First-principles data

At the r2SCAN+rVV10 level, the reaction Ru(EtCp)(dmpd) → C14H19Ru* + H* (by C-H scission; Ru(EtCp)(dmpd) = (2,4-dimethylpentadienyl)(ethylcyclopentadienyl)ruthenium) on bare Mo(110) slab (1.12 nm² supercell) (remark: this method missed its lab check on barriers; a lower path may exist; crowded by its periodic images; the adsorbed molecule has a nearly broken bond) shows an activation energy from the adsorbed state of 0.73 eV. At the r2SCAN level, Mn at the Σ5 (310)[001] symmetric tilt grain boundary in fcc Rh (substituting for Rh 1.8 Å from the boundary plane, one solute atom per 0.91 nm²) (remark: this method missed its lab check) shows a segregation energy ΔE_seg from a bulk Rh substitutional site (negative if bound) of -0.04 eV. At the TASK on r2SCAN geometries level, bulk InAs (F-43m) in which 3.12% of the indium sites are occupied by beryllium (impurity density 5.6×10²⁰ cm⁻³) (periodic doping, neutral charge state, lattice vectors held at pristine r2SCAN+rVV10 values, SOC off) (remark: the same calculation in HSE06 missed its lab check) shows a blue shift of the absorption edge of 0.391 eV, a m*_h,opt of 0.473 m₀ and an unscreened Drude plasma energy of 1.27 eV. At the RPBE level, S on the Ni site at the (101) twin boundary in MnP-type NiSi (0.99 solute atoms/nm²) (remark: not checked against measurements; a lower structure may exist) shows a ΔE_seg, most stable site, referenced to the like site in bulk NiSi (negative for binding) of -1.47 eV. According to PBE0-D3(BJ)//ωB97X-D3(BJ), gaseous CCl2 (name: dichloromethylene) has a vertical IP of 9.86 eV and an adiabatic ionization potential of 8.97 eV. At the r2SCAN+rVV10 level, a shorted capacitor of wurtzite AlN (0001) between Ti-ended TiC(111) electrodes (8 cation planes thick, rock-salt TiC strained to fit the film, abrupt single-domain model, at the interface that the polarization points toward) (remark: not checked against measurements; the film reconstructed here) shows a d_int (last cation plane of the film to first plane of the electrode) of 2.35 Å, a buckling of the first electrode layer of 0.00 Å, an electrode Bader charge (half nearest the interface) of 3.89 e/nm², a mean QTAIM charge of the outermost N atoms in the film of -2.42 e and a furthest extent of the film's nitrogen beyond its last cation layer towards the electrode of -0.64 Å. At the HSE06 level, a Sb atom occupying a Si lattice site (SbSi) in alpha-quartz SiO2 (energetically preferred configuration in each charge state) (remark: the supercell may bias an open shell's anisotropy; not checked against measurements) shows a minimum principal component of the elastic dipole tensor for q = 0 (positive = expansive) of 0.1 eV, a median of the three elastic dipole tensor eigenvalues for the defect with charge 0 (positive when the crystal tends to expand) of 1.4 eV and a largest principal value of the elastic dipole tensor in charge state 0 (positive for lattice expansion) of 8.8 eV. At the HSE06 on r2SCAN geometries level, an O atom (bonded to 1 In and 2 Ga; 3.38 Å from the defect) at interstitial H (charge -1; as a hydroxyl; nearest metals Zn at 2.6 Å, In at 2.6 Å, In at 2.7 Å, Ga at 2.8 Å and Ga at 3.1 Å) in a-In–Ga–Zn–O with cation ratio In:Ga:Zn = 4:2:3 (remark: such values missed their lab check; a learned potential made the glass; it may ionize in a larger cell; metals trap two of the electrons, and in HSE06 such forms are almost never as stable as charge +1) shows an oxygen-17 quadrupolar coupling C_Q of 5.36 MHz. According to r2SCAN, interstitial H near the interfaces of the HfO2/SiO2/Si(110) structure (2.7 Å into the amorphous SiO2 from interface 4, the lower (110) face of Si against SiO2, bonded to 1 O at charge +1, bonded to 1 H at charge -1) (remark: one site in one model; a metastable level in HSE06; the defect moves or rebonds away from this site; the same calculation in HSE06 missed its lab check) has a thermodynamic transition level ε(0/-1) relative to the Si valence band maximum of 0.58 eV. At the RPBE+D4 level, C dopant at the coincidence-site-lattice interface between Cu(111) and two stacked graphene sheets (1 solute atom/0.66 nm², supercell matching 12:13 surface cells, rotation θ = 16.1°, ε(graphene) = -1.5%, -1.5%) (remark: the same calculation in r2SCAN missed its lab check; an idealized interface, with no sites tried inside the graphene) shows a Rice-Wang strengthening energy per solute atom (negative if embrittling) with the solute on the graphene fracture surface of 4.04 eV. According to PBEsol, randomly distributed Ti_Si substitutional defects in TiSi2 in Fddd (11.9 defects per 100 lattice sites, i.e. 18% of the Si sublattice) (remark: a cell changed shape, which a film might not allow) has a closest Ti···Ti contact of 2.50 Å, a minimum Ti–Si nearest-neighbor distance of 2.44 Å and a closest Si···Si contact of 2.38 Å. According to rev-vdW-DF2, substitutional I at the Sc site 2.6 Å below the Al/Sc-terminated Al3Sc(111) surface (I does not stay on-site when relaxed) (remark: metastable, as a structure with a displaced host atom lies lower) has a height h of I above the top atoms of the bare surface of -1.26 Å, an I off-centering distance of 1.34 Å, a r(I–nearest Al) of 2.91 Å, a r(I–nearest Sc) of 3.30 Å, a partial charge on I from Bader analysis of -0.88 e and a Δr_max (host atoms) of 0.98 Å.